Simulation summary

When the (001) InLa3As3 surface [P4/nmm, no. 129] (slab: large) is calculated with the study of adsorption in BEEF-vdW (on RPBE's structures), the BEEF-vdW error estimate for E_ads(H) is 0.18 eV, the BEEF-vdW ensemble spread in ΔE_ads(CO) is 0.15 eV and the BEEF-vdW ensemble spread of the difference between the H* and CO* binding energies is 0.25 eV. When the (10-14) surface of Ti2CN [R-3m] (slab: large) is calculated with the study of adsorption in BEEF-vdW (on RPBE's structures), the BEEF-vdW error estimate for E_ads(H) is 0.11 eV. When the (110) GaPd2Mg surface [P4/mmm, no. 123] is calculated with the study of adsorption in BEEF-vdW (on RPBE's structures), the BEEF-vdW error estimate for E_ads(H) is 0.09 eV, the BEEF-vdW ensemble spread in ΔE_ads(CO) is 0.16 eV and the BEEF-vdW ensemble spread of the difference between the H* and CO* binding energies is 0.11 eV. We ran the study of adsorption in BEEF-vdW (on RPBE's structures) on the (011) surface of orthorhombic PtSi [Pnma] (slab: large) and found that its BEEF-vdW error estimate for E_ads(H) is 0.05 eV, its BEEF-vdW ensemble spread in ΔE_ads(CO) is 0.15 eV and its BEEF-vdW ensemble spread of the difference between the H* and CO* binding energies is 0.10 eV. When the (10-10) PbPt4Sb3 surface [P6_3/mmc, no. 194] (slab: large) is calculated with the study of adsorption in BEEF-vdW (on RPBE's structures), the BEEF-vdW error estimate for E_ads(H) is 0.12 eV. We ran the study of adsorption in BEEF-vdW (on RPBE's structures) on the (100) WScC2 surface [Fd-3m, no. 227] and found that its BEEF-vdW error estimate for E_ads(H) is 0.12 eV. We ran the study of adsorption in BEEF-vdW (on RPBE's structures) on the (001) HfSiAs surface [P4/nmm, no. 129] (slab: large) and found that its BEEF-vdW error estimate for E_ads(H) is 0.08 eV. We ran the study of adsorption in BEEF-vdW (on RPBE's structures) on the (001) Au8TaTi7 surface [P4mm, no. 99] (slab: large) and found that its BEEF-vdW error estimate for E_ads(H) is 0.10 eV, its BEEF-vdW ensemble spread in ΔE_ads(OH) is 0.18 eV and its BEEF-vdW ensemble spread of the difference between the H* and OH* binding energies is 0.21 eV.